Simulation summary

At the DD-PBE0 level, nitrogen incorporated in place of oxygen in the amorphous InGaZnO4 network (O site, original bond lengths Ga–O 1.86 Å, In–O 2.17 Å, Zn–O 2.18 and 2.19 Å) (remark: a learned potential made the glass; not checked against measurements, and a related check on crystals missed; a single hole may be bound too weakly; one site in one model) shows a (0/+) CTL below the CBM of 0.84 eV, a (−/0) CTL below the CBM of 1.05 eV, a (0/+) CTL above the VBM of 2.69 eV and a (−/0) CTL above the VBM of 2.47 eV.